Y$_2$MnCoO$_6$ (P$\bar{6}$m2, no. 187) by PBE (remark: not the ground state) → net moment 0.56 μB/atom
ilmenite iron(II) titanate (R$\bar{3}$, no. 148) by PBE+rVV10L → net moment 0.80 μB/atom
Hf2VN3 (Immm), spins ferromagnetic by PBEsol → net moment 0.20 μB/atom
CaCu5-type lanthanum pentanickel, -1% biaxial strain in the (0001) plane by PBEsol → net moment 0.21 μB/atom